DFT results

DFT-r2SCAN predicts that asymmetric Σ33 CSL boundary in bcc Mo with interstitial C, planes (-2 -13 5)/(-3 -3 2), misorientation 33.6° (ML-potential energy ranking 8 of 76 (1 = lowest energy), solute loading 0.72 atoms per nm²) (remark: not checked against measurements) has a segregation energy from its most stable site in bulk Mo (negative if bound) of -1.76 eV.